Computed values

* sodium solute at the Σ9 (114)[1-10] coincidence-site-lattice symmetric tilt boundary in bcc molybdenum, solute swapped for a Mo atom 2.6 Å from the plane of the boundary, one per 0.84 nm² of boundary area: r2SCAN meta-GGA (remark: this method missed its lab check) E_seg relative to a substitutional site in bulk Mo (negative if bound) -0.07 eV